Computed values

| Compound | Symmetry | Functional | Volume [Å³/atom] |
|---|---|---|---|
| Mo7La16TeO48 | Cm, No. 8 | HSE06 | 16.1 |
| titanium gallium boride Ti4GaB2 | Cmcm, No. 63 | r2SCAN | 14.1 |
| LaPdSbO6 | P312 | r2SCAN | 13.8 |
| PtSi7O16 | C2, No. 5 | r2SCAN | 15.1 |